Simulation summary

Ba3SiN3H (Cmce) | DFT-r2SCAN | electrons per atom (filled shells, Ba 5p) 5.9 | band centre from the valence band top (filled shells, Ba 5p) -12.52 eV | electrons per atom (filled shells, Si 3p) 1.2 | band centre from the valence band top (filled shells, Si 3p) -4.15 eV | electrons per atom (filled shells, N 2p) 4.7 | band centre from the valence band top (filled shells, N 2p) -1.75 eV
BaIn4Pd2 (Pnma, orthorhombic) | DFT-r2SCAN | states at the Fermi level per eV per atom of its element (Ba 5d) 0.43 | states at the Fermi level per eV per atom of its element (Pd 4d) 0.16 | states at the Fermi level per eV per atom of its element (In 5s) 0.046 | states at the Fermi level per eV per atom of its element (In 5p) 0.35
C24H24MnN6O10 (P-1, triclinic) | r2SCAN+rVV10 | electron mass (at 9° from [011]) 1.6 m_e | electron mass (at 5° from [01−1]) 3.8 m_e | electron mass (at 6° from the normal to the bc plane) 12 m_e
Al3Ba2Cu2 (C2/m, monoclinic) | DFT-r2SCAN | volume 23.4 Å³ per atom